{"compound": "bixbyite-structured Y2O3 (111) surface without adsorbates", "system": "etch step *OH + *OH → *O + H2O(g) (H2O forming from OH and a neighbouring OH; once the site has reacted with 2 HBr), simulation box with 1.94 nm² in-plane area", "method": "HSE06-D3(BJ)//r²SCAN+rVV10", "remark": "not checked against measurements; other bonds change too; the initial surface may have a lower form", "reaction energy (to the separated products, at the best site found) [eV]": 3.04}
{"compound": "reaction of [TaO(OH)3(H2O)2] with C5H9NO2 in water to give [Ta(C5H9NO2)(OH)5] and H2O", "system": "ligand, in any protonation state: L-prolinate", "method": "r²SCAN-D4/SMD//B3LYP-D4 with 12 explicit outer waters", "remark": "not checked against measurements, and ωB97M-V/SMD's mean absolute error on binding constants is 2.5 log units", "log10 of the equilibrium constant at 25 °C": -0.7}
{"compound": "amorphous indium gallium oxide with an atomic In:Ga ratio of 3:1", "system": "O atom (bonded to 3 In and 1 Ga; 3.18 Å from the defect) at an O vacancy (charge +2; the missing O was bonded to 2 In and 1 Ga; nearest metals In at 2.3 Å, Ga at 2.3 Å, In at 2.4 Å, Ga at 3.2 Å and In at 3.4 Å)", "method": "HSE06 on r²SCAN geometries", "remark": "such values missed their lab check; a learned potential made the glass; includes a lasting rearrangement of the glass", "quadrupole coupling C_Q of ¹⁷O [MHz]": 1.91}
{"compound": "zinc-blende GaP", "system": "Cd substitutional on Ga paired with a Zn substitutional on Ga (Cd_Ga–Zn_Ga), lowest formation energy configuration for each q", "method": "DD-r²SCAN", "remark": "not checked against measurements", "relaxation volume (charge 0) [Å³]": 7.8, "slope of the formation energy with tensile biaxial strain in the (001) plane (charge 0, minimum over orientations) [meV/%]": -78, "slope of the formation energy with tensile biaxial strain in the (001) plane (charge 0, maximum over orientations) [meV/%]": 4, "slope of the formation energy with tensile strain under uniaxial stress along [110] (charge 0, minimum over orientations) [meV/%]": -68, "slope of the formation energy with tensile strain under uniaxial stress along [110] (charge 0, maximum over orientations) [meV/%]": 72}
{"compound": "bare (111)-oriented iridium surface", "system": "Cl atom (bonded to W, and to Ir of the surface; one of 4 alike) of intact adsorbed WCl6, adsorbed at an areal density of 0.98/nm²", "method": "PBEsol ΔSCF on r²SCAN+rVV10 geometries", "remark": "its lab check passed, but had no case like this; at best metastable, as a reacted form is lower", "core-level Cl 2p3/2 binding energy (from the Fermi level, calibrated to one measured line) [eV]": 198.30}
{"compound": "Si on Ga's site with added H near the interface of pseudomorphic Al0.25Ga0.75N on GaN(0001)", "system": "4.2 Å into the Al0.25Ga0.75N from interface 1, the Ga face, (0001), of GaN against Al0.25Ga0.75N", "method": "HISS", "remark": "one site in one model; the passivant doesn't stay bonded at the defect; its depth differs with its charge; not checked against measurements", "binding energy (positive if bound) relative to a free H atom (Fermi level at the VBM of GaN) [eV]": 3.28, "binding energy (positive if bound) relative to a free H atom (Fermi level at mid-gap of GaN) [eV]": 1.25}
{"compound": "hydroxyl-covered monoclinic HfO2(001) with 7.6 bridged OH groups per nm²", "system": "band of the O-H stretch of weakly hydrogen-bonded OH bonded to two Hf (the higher in wavenumber of 2 such; one mode per cell) at the reacting site after the step O-H* + (O)2HfCl2* → (O)3HfCl* + HCl (earlier: HfCl4 binds at O-H and loses Cl as HCl, then the grafted group loses Cl as HCl to another O-H; one surface proton had also moved), computational cell 1.1 nm² in area", "method": "r²SCAN+rVV10", "remark": "such values missed their lab check in r2SCAN+rVV10; the product may have lower forms", "harmonic wavenumber [cm-1]": 3722, "harmonic wavenumber with D in place of H [cm-1]": 2710}
{"compound": "ZrSiO4", "space_group": "I41/amd", "system": "vacancy of Si, net spin 1 μB at charge -1 and 0 μB at charge -2, in a metastable form at charge -2", "method": "r2SCAN meta-GGA", "remark": "one charge is never the lowest (negative U); this method missed its lab check", "transition level above valence band (-1/-2) [eV]": 2.68, "transition level below conduction band (-1/-2) [eV]": 2.56}
{"compound": "clean RuO2(110) surface", "system": "ordered monolayer of the alcohol C8H18O (R-OH → RO* + H*, R = octyl, H* on a surface anion), coverage 2.55 molecules nm⁻², 1 per surface cell", "method": "BEEF-vdW on rev-vdW-DF2 geometries", "remark": "not checked against measurements; r2SCAN+rVV10's magnetism here may be an artefact", "work function of the uncoated surface [eV]": 5.78}
{"compound": "InGaZnO4 (amorphous)", "system": "O atom (of a hydroxyl; neighbours Ga at 1.88 Å (which has 4 O), In at 2.23 Å (6 O); H at 0.992 Å; 0.99 Å from the defect) at interstitial H (charge +1; as a hydroxyl; nearest metals Ga at 2.5 Å, Ga at 2.5 Å, In at 2.8 Å, In at 2.8 Å and Ga at 3.2 Å)", "method": "r2SCAN meta-GGA", "remark": "such values missed their lab check; a learned potential made the glass; includes a lasting rearrangement of the glass", "quadrupole coupling C_Q of ¹⁷O [MHz]": 6.53, "field-gradient asymmetry η": 0.50}
{"compound": "single substitutional Ti impurity in the surface plane of Mo(111)", "method": "rev-vdW-DF2", "remark": "this method missed its lab check on pure metals", "substitution energy (Ti taken from solid Ti, Mo returned to solid Mo) [eV]": -0.84, "segregation energy (from the like site 5.2 Å deep, negative if this site is favored) [eV]": -0.25}
{"compound": "amorphous phase of Sc2O3", "system": "one H2 molecule", "method": "PBE0-D3(BJ) on r²SCAN+rVV10 geometries", "remark": "not checked against measurements; a learned potential made the glass; for the intact gas, which may also react with the glass", "solution energy at the lowest site (from the free gas, negative if bound, median over 5 cells) [eV]": 0.32}
{"compound": "BP (F-43m) with Sn on 1.56% of the B sites (6.7×10²⁰ cm⁻³)", "system": "periodic array of neutral dopants, at the undoped r2SCAN lattice, no spin-orbit coupling", "method": "HSE06 on r²SCAN geometries", "remark": "not checked against measurements", "number of free electrons per dopant": 1, "theoretical band gap of the undoped host [eV]": 1.963}
{"compound": "Si-H/NH-terminated β-Si3N4(0001) at 6.0 and 6.0 nm⁻² respectively", "system": "etch step (*N)2(*NH)SiH + HF(g) → (*N)2SiHF···*NH2 (HF adding across the Si-N back bond (to *NH)), simulation box with 1.50 nm² in-plane area", "method": "rev-vdW-DF2//r²SCAN+rVV10", "remark": "r2SCAN+rVV10 missed its lab check on barriers", "activation barrier (from the adsorbed state) [eV]": 1.02, "transition-state energy (relative to the separated reactants) [eV]": 0.55, "reverse barrier [eV]": 0.51}
{"compound": "an O vacancy with added 2 F near the interface of amorphous HfO2 on amorphous InGaZnO4", "system": "5.7 Å into the amorphous HfO2 from interface 1", "method": "HSE06 hybrid DFT", "remark": "one site in one model; a lower structure may be missing; includes a wider rearrangement of the stack; not checked against measurements", "binding energy (positive if bound) relative to 2 free F atoms (charge +2 before and after) [eV]": 5.77, "binding energy (positive if bound) relative to 2 free F atoms (Fermi level at the VBM of amorphous InGaZnO4) [eV]": 5.77}
{"compound": "WN", "space_group": "Pm-3m", "system": "Cl migration by the interstitial mechanism, at rest Cl takes a site of N and pushes that atom out", "method": "r²SCAN+rVV10 + harmonic transition-state theory on rescaled r²SCAN geometries and vibrations", "remark": "not checked against measurements; the lowest interstitial has a host atom off its site, which may take a high barrier to reach; in the undisturbed crystal it would dissolve less, bind to vacancies much more strongly and perhaps move faster; one saddle of the network is mostly a move of host atoms, with an assumed prefactor; a lower path may have been missed", "log10 of the diffusivity in m²/s (100 °C)": -83.3, "log10 of the diffusivity in m²/s (400 °C)": -49.7, "log10 of the diffusivity in m²/s (800 °C)": -34.2, "activation energy of diffusion (Arrhenius slope at 400 °C) [eV]": 5.58, "log10 of the diffusion prefactor D0 in m²/s (400 °C)": -8.0}
{"compound": "clean GaAs(110)", "system": "W atom (bonded to 6 F, and to As of the surface) of intact adsorbed WF6, adsorbed at an areal density of 0.74/nm²", "method": "HSE06 ΔSCF on r²SCAN+rVV10 geometries", "remark": "not checked against measurements; less sure, as electrons probably drifted into a level that the hole pulls down; less sure for a transition metal in a compound", "core-level W 4f7/2 binding-energy shift (relative to W bonded to 6 F in gaseous WF6) [eV]": -4.95}
{"compound": "amorphous phase of As2Se3", "system": "reaction Se-Se + H2 → Se-H + H-Se of one molecule with one Se-Se bond, representative site, Se–Se bond 2.36 Å, attacked Se bound to 1 Se and 1 As, leaving Se bound to 1 Se and 1 As at 97° to the bond", "method": "r²SCAN on r²SCAN+rVV10 geometries", "remark": "barely checked against measurements; a learned potential made the glass; other bonds change too; probably about 0.2 eV too low, to judge by coupled cluster on molecules", "transition-state energy (relative to the free gas and the empty glass) [eV]": 1.59, "activation barrier (from the molecule's lowest state beside the bond) [eV]": 0.97}
{"compound": "interstitial Cl in non-crystalline Ga2O3", "system": "at a site where it rests at charge -1 as a chloride ion, with Cl bonded to Ga at 2.33 Å, Fermi level at the conduction band minimum, against ½Cl2", "method": "HISS", "remark": "a learned potential made the glass; not checked against measurements; one site in one model; includes a lasting rearrangement of the glass", "formation energy (charge -1) [eV]": -2.42}
{"compound": "S/CoSi2(111) (Si-Co-Si trilayer termination) at 16.4 S nm⁻², from the clean surface", "system": "reaction H2S(g) → S(surface) + H2(g), periodic surface cell, 1.10 nm² in area", "method": "RPBE//r²SCAN+rVV10", "remark": "not checked against measurements; a rebuilt layer, which a real surface needn't reach", "mean reaction energy (from zero up to this coverage) [eV]": -0.45}
{"compound": "initially bare hexagonal La2O3(0001) after adsorption of 0.8 HCl per nm²", "system": "periodic surface cell, 1.20 nm² in area", "method": "RPBE//r²SCAN+rVV10", "shift of the vacuum level from the unmodified surface (against the potential deep in the slab) [eV]": 0.44}
{"compound": "WCl6_ad on the Si termination of tetragonal WSi2(112) already bearing H adatoms at an areal density of 7.2 nm⁻²", "system": "slab area 1.24 × 10⁻¹⁴ cm² per cell", "method": "r²SCAN+rVV10//rev-vdW-DF2", "remark": "the same calculation in rev-vdW-DF2 missed its lab check on clean surfaces; the layer rearranges into a higher form than its reference, and a lower one may exist; a ligand has nearly left the adsorbed molecule", "adsorption energy (negative if bound) [eV]": -2.47}
{"compound": "amorphous multicomponent oxide with In, Ga and Zn cations in a mole ratio of 3:2:1", "system": "In atom (with a share of the trapped electrons; neighbours O at 2.15, 2.25 and 2.32 Å; nearest metal Ga at 2.67 Å; 3.34 Å from the defect) at interstitial H (charge -1; as a hydroxyl; nearest metals Ga at 2.4 Å, Ga at 2.5 Å, In at 2.6 Å, In at 2.9 Å and Ga at 3.3 Å)", "method": "LAK on r²SCAN geometries", "remark": "such values missed their lab check, which had only other elements; a learned potential made the glass; metals trap two of the electrons, and in HSE06 such forms are almost never as stable as charge +1", "quadrupole coupling C_Q of ¹¹⁵In [MHz]": -437, "field-gradient asymmetry η": 0.45}
{"compound": "amorphous gallium zinc oxide with an atomic Ga:Zn ratio of 1:2", "system": "O atom (neighbours Ga at 1.77 Å (which has 3 O), Zn at 1.98 Å (4 O), Zn at 2.04 Å (4 O); 3.35 Å from the defect) at an O vacancy (charge +2; the missing O was bonded to 1 Ga and 2 Zn; nearest metals Zn at 1.7 Å, Ga at 2.6 Å, Zn at 3.1 Å, Zn at 3.2 Å and Ga at 3.3 Å)", "method": "r²SCAN with half a core hole", "remark": "such values missed their lab check; a learned potential made the glass", "shift of the onset of the O K-edge absorption (relative to the same atom without the defect) [eV]": -1.10, "shift of the centroid of the O K-edge absorption (relative to the same atom without the defect) [eV]": -0.46}